We ran r2SCAN+rVV10 on the reaction H* + H* → H2(g) (recombinative desorption) at neighbouring atoms of two dimers in one row (Si-H and Si-H) on otherwise clean Si(001)-2×1 under −1.5% in-plane strain (surface supercell of 2.29 nm²) (remark: a state with two lone dangling bonds may have a lower, spin-polarized form) and found that its zero-point correction to the reaction energy (to the separated products) is -0.16 eV.
We ran r2SCAN+rVV10 on the etch step (*Ge)2SiF2 → the surface without it + SiF2(g) (SiF2 leaving; once the site has reacted with 1 F2) on F-terminated Si₀.₅Ge₀.₅(100)-(2×1) surface with one F per dimer atom (site with one Si atom initially bonded to two F (1.58, 1.59 Å) and two Ge (2.37, 2.37 Å), 1.22 nm² surface cell) (remark: one random arrangement of the alloy) and found that its zero-point correction to the reaction energy (to the separated products) is -0.10 eV.
We ran r2SCAN+rVV10 on the reaction O-H* + O-SiH2(NHtBu)* → (O)2SiH2* + tBuNH2 (later ligand exchange; following O-H* + SiH2(NHtBu)2 → O-SiH2(NHtBu)* + tBuNH2; the grafted Si is bonded to one O of the surface) on amorphous SiO2 with 4.1 OH per nm² (1.45 nm² cell) (remark: may be largely strain; one patch of a glass that a learned potential made) and found that its zero-point correction to the reaction energy (to the separated products) is 0.03 eV.